First-principles data

## hydroxylated α-cristobalite SiO2(101) with 4.9 single silanols per nm², reaction O-H* + Mn(MeCp)(CO)3 → O-Mn(CO)3* + MeCpH (first ligand exchange), 1.63 nm² supercell
transition-state theory on HSE06-D3(BJ)//r²SCAN+rVV10 results
remark: r2SCAN+rVV10 missed its lab check on barriers; a higher saddle may lie on the way; the products lie above the transition state
base-10 logarithm of the rate constant (s⁻¹) at 100 °C, with the adsorbed state as the initial state: -14.3
base-10 logarithm of the rate constant (s⁻¹) at 200 °C, with the adsorbed state as the initial state: -8.4
base-10 logarithm of the rate constant (s⁻¹) at 300 °C, with the adsorbed state as the initial state: -4.6
base-10 logarithm of the rate constant (s⁻¹) at 400 °C, with the adsorbed state as the initial state: -1.9

## Si0.5Ge0.5(100), with OH on each dimer's Si and H on its Ge, on alternate sides of the row, etch step (*Ge)(*GeH)(*Si)Si(OH) + HF(g) → (*Ge)(*Si)SiF(OH) + *GeH2 (HF breaking the Si-Ge dimer bond), at the Si that starts bonded to O at 1.66, Si at 2.36, Ge at 2.40 and Ge at 2.46 Å, whose 2.46 Å bond breaks, 1.22 nm² cell
transition-state theory on HSE06-D3(BJ)//r²SCAN+rVV10 with a ωB97M-V cluster correction results
remark: r2SCAN+rVV10 missed its lab check on barriers; one random arrangement of the alloy
log10 of the forward rate constant (s⁻¹) at 25 °C, starting from the adsorbed reactant: -16.1
log10 of the forward rate constant (s⁻¹) at 250 °C, starting from the adsorbed reactant: -3.7
log10 of the forward rate constant (s⁻¹) at 600 °C, starting from the adsorbed reactant: 3.0

## surface-fluorinated bixbyite In2O3(111) (F coverage: 3.4 atoms/nm²), ligand transfer F* + SiHCl(CH3)2 → Cl* + SiHF(CH3)2, which hands Cl to a top In atom (originally bonded to 3 O and 3 F), 1.78 nm² supercell
transition-state theory on rev-vdW-DF2//r²SCAN+rVV10 results
remark: r2SCAN+rVV10 missed its lab check on barriers; the reagent may bind far more strongly at the surface's O
base-10 logarithm of the forward rate constant in s⁻¹ at 150 °C, with the adsorbed state as the initial state: 2.6
base-10 logarithm of the forward rate constant in s⁻¹ at 250 °C, with the adsorbed state as the initial state: 4.4
base-10 logarithm of the forward rate constant in s⁻¹ at 350 °C, with the adsorbed state as the initial state: 5.6

## H-terminated Si(100)-(2×1) (one H per dimer atom), etch step (*Si)2(*SiH)SiH + HCl(g) → (*Si)2SiHCl + *SiH2 (HCl breaking the Si-Si dimer bond; doped with P; P in place of a subsurface Si, two bonds from the site), cell area 1.18 nm²
transition-state theory on HSE06-D3(BJ)//r²SCAN+rVV10 results
remark: r2SCAN+rVV10 missed its lab check on barriers; a state is metallic, and so sensitive to the k-mesh; for very heavy doping, and the dopant's effect is uncertain by about 0.1 eV; its electronic state is in doubt
log10 of the forward rate constant (s⁻¹) at 25 °C, starting from the adsorbed reactant: -9.4
log10 of the forward rate constant (s⁻¹) at 250 °C, starting from the adsorbed reactant: 0.1

## OH/NH-terminated β-Si3N4(0001) (6.0 OH/nm², 6.0 NH/nm²), etch step (*N)2(*NH)SiF + HF(g) + HF(g) → (*N)2SiF2···*NH2 + HF(g) (HF adding across the Si-N back bond (to *NH), with a second HF as the proton's relay), cell area 1.50 nm²
transition-state theory on rev-vdW-DF2//r²SCAN+rVV10 results
remark: r2SCAN+rVV10 missed its lab check on barriers; a higher saddle may lie on the way; the products lie above the transition state; the surface is metastable, as it has a lower form
log10 of the forward rate constant (s⁻¹) at 25 °C, starting from the adsorbed reactant: -1.5

## otherwise hydrogen-terminated Ge(110) surface, reaction GeH3* → GeH* + H2(g) (elimination from an adsorbed fragment; the group's H leaves with one of its own H atoms) at two bonded surface atoms (Ge-GeH3 and Ge-H), 1.36 nm² supercell
transition-state theory on ωB97M-V//r²SCAN+rVV10 results
remark: not checked against measurements; a higher saddle may lie on the way; a lower path may exist; the surface rearranged as it relaxed
log10 k (k in s⁻¹) at 300 °C: -2.4
log10 k (k in s⁻¹) at 400 °C: -0.1
log10 k (k in s⁻¹) at 500 °C: 1.7

## pristine AlN(10-10), reaction AlCl3(g) → AlCl2* + Cl* (dissociative adsorption; AlCl2 goes to the N atom and Cl to the Al atom) at two top atoms that face each other across a trough (bare Al and bare N), cell area 1.23 nm²
transition-state theory on RPBE//r²SCAN+rVV10 results
remark: r2SCAN+rVV10 missed its lab check on barriers
log_10 k(1100 °C) for barrier crossing by the adsorbed reactant (k in s⁻¹): 12.3
log_10 k(1350 °C) for barrier crossing by the adsorbed reactant (k in s⁻¹): 12.3
log_10 k(1600 °C) for barrier crossing by the adsorbed reactant (k in s⁻¹): 12.4

## H-covered Ge(001)-2×1, reaction H* + H* → H2(g) (recombinative desorption) at neighbouring atoms of two dimers in one row (Ge-H and Sn-H), 2.56 nm² supercell
transition-state theory on HSE06-D3(BJ)//r²SCAN+rVV10 results
remark: r2SCAN+rVV10 missed its lab check on barriers
log10 k (k in s⁻¹) at 300 °C: 0.9
log10 k (k in s⁻¹) at 400 °C: 2.7
log10 k (k in s⁻¹) at 500 °C: 4.1

## ML WS2, etch step O3(g) → O (on 1 S) + O2 (near the surface, with no covalent bond to it) (O3 breaking its O-O bond), 1.39 nm² supercell
transition-state theory on HSE06-D3(BJ)//r²SCAN+rVV10 results
remark: not checked against measurements; a spin crossing wasn't calculated; its electronic state is in doubt
base-10 logarithm of the forward rate constant in s⁻¹ at 25 °C, with the adsorbed state as the initial state: -3.1

## hydroxylated monoclinic HfO2(-111), with 2.3 terminal OH and 2.3 bridging OH per nm², reaction O-H* + GeCl4 → O-GeCl3* + HCl (first ligand exchange), cell area 1.31 nm²
transition-state theory on r²SCAN+rVV10 results
remark: this method missed its lab check on barriers; other bonds change too; the products lie above the transition state; the saddle may be that of another motion
common logarithm of the barrier-crossing rate constant in s⁻¹, starting from an intermediate, T = 100 °C: -0.1
common logarithm of the barrier-crossing rate constant in s⁻¹, starting from an intermediate, T = 200 °C: 2.8
common logarithm of the barrier-crossing rate constant in s⁻¹, starting from an intermediate, T = 300 °C: 4.7
common logarithm of the barrier-crossing rate constant in s⁻¹, starting from an intermediate, T = 400 °C: 6.0

## bare GaAs(110), etch step *AsH2 + *AsH → *As + AsH3(g) (AsH3 forming from AsH2 and a neighbouring AsH; once the site has reacted with 3 HCl), 1.35 nm² cell
transition-state theory on RPBE//r²SCAN+rVV10 results
remark: not checked against measurements; the initial surface may have a lower form
log₁₀ k at 25 °C (barrier crossing, k in s⁻¹): -8.0
log₁₀ k at 250 °C (barrier crossing, k in s⁻¹): 1.4
log₁₀ k at 600 °C (barrier crossing, k in s⁻¹): 6.5

## clean Rh(111), reaction Cl* + AlMe2* → AlMe2Cl (ligand's removal by a reducing agent's fragment; following AlMe2Cl → AlMe2* + Cl*; the grafted Al is bonded to three Rh of the surface), 0.99 nm² supercell
transition-state theory on r²SCAN+rVV10 results
remark: not checked against measurements; r2SCAN+rVV10's magnetism here may be an artefact; the products lie above the transition state
log10 k (k in s⁻¹) at 100 °C: 9.1
log10 k (k in s⁻¹) at 200 °C: 9.8
log10 k (k in s⁻¹) at 300 °C: 10.3
log10 k (k in s⁻¹) at 400 °C: 10.6

## H-covered InN(0001), reaction AlCH3(g) + H* → AlH(CH3)* (insertion in a surface bond) at a surface In atom, H on three top atoms in four, 1.30 nm² cell
transition-state theory on HSE06-D3(BJ)//r²SCAN+rVV10 results
remark: not checked against measurements; a carrier lies partly on the slab's underside; its electronic state is in doubt
base-10 logarithm of the rate constant (s⁻¹) at 400 °C, with the adsorbed state as the initial state: 9.5
base-10 logarithm of the rate constant (s⁻¹) at 550 °C, with the adsorbed state as the initial state: 10.3
base-10 logarithm of the rate constant (s⁻¹) at 700 °C, with the adsorbed state as the initial state: 10.8

## fluorinated ZnO(10-10) in the wurtzite structure, 11.9×10¹⁴ F/cm², ligand transfer F* + BFCl2 → Cl* + BF2Cl, which hands Cl to a top Zn atom (originally bonded to 4 F and 1 O), 1.34 nm² supercell
transition-state theory on r²SCAN+rVV10 results
remark: this method missed its lab check on barriers; a barrierless path may exist; the surface is metastable, as it has a lower form
base-10 logarithm of the forward rate constant in s⁻¹ at 150 °C, with the adsorbed state as the initial state: 12.0